| crystal | space group | functional | shortest distance from Ru to its first shell of neighbours [Å] | longest distance from Ru to its first shell of neighbours [Å] |
|---|---|---|---|---|
| Ge$_{2}$NiRu | P2$_{1}$ | DFT-PBE | 2.459 | 3.041 |
| Al$_{5}$Mo$_{3}$Ru$_{3}$ | Cm | DFT-PBEsol | 2.498 | 2.837 |
| Al$_{6}$CuRu$_{2}$ | C2/m | DFT-PBE | 2.604 | 3.224 |
| Ru$_{2}$S$_{2}$SeSn | Pc | DFT-PBE | 2.271 | 2.797 |
| IrO$_{8}$RuSr$_{4}$ | C2/m | DFT-PBEsol | 1.928 | 2.052 |